Formula	Symmetry	System	Functional	Remark	Surface energy [J/m2]
PdNiSi2	P21/m	(001) surface, 11.8 Å film	r2SCAN	-	1.81
trigonal Te	P3_121, trigonal	(0001) surface, t_film = 9.9 Å	PBEsol	doubtful: it includes the strain energy of another functional's geometry	0.44
Y2ScInN4	I-4m2	(100) surface, 12.0 Å film	LDA	doubtful: it includes the strain energy of another functional's geometry	1.19
Pt-Ni-Cu-Al compound PtNiCuAl3	P4mm, tetragonal	(110) surface, t_film = 8.4 Å	LDA	doubtful: it includes the strain energy of another functional's geometry	1.40
Al4PAs2Sb	P3m1, trigonal	(11-20) surface, t_film = 8.2 Å	vdW-DF-cx	doubtful: it includes the strain energy of another functional's geometry	0.76
cobalt carbide (Co2C)	Pnnm, orthorhombic	(001) surface, t_film = 5.7 Å	PET-OMat-S (machine-learned potential)	-	2.50
Ta2AsP	P-6m2, hexagonal	(11-20) surface, t_film = 6.7 Å	PBE	-	2.15
titanium tantalum germanide (TiTaGe2)	Amm2, orthorhombic	(010) surface, t_film = 7.5 Å	PET-OMat-S (machine-learned potential)	doubtful	1.41